## BBr3 on Mo(111)
RPBE//rev-vdW-DF2 results
remark: the same calculation in rev-vdW-DF2 missed its lab check; some starts fell apart, so it may be short-lived
binding energy to the surface (negative if bound): -1.93 eV
E_f [HBr(g)/BH3(g)/H2(g) reference]: -3.77 eV